First-principles data

crystal; space group; system; theory; average distance from each atom to its closest neighbor [Å]; minimum first-shell coordination distance d_min of C [Å]; longest C–X distance (X = first-shell neighbor) [Å]
orthorhombic TaSi2C3; Imm2; (001)-plane biaxial strain: +3%, cell clamped out of plane; rev-vdW-DF2; 1.856; 1.682; 1.844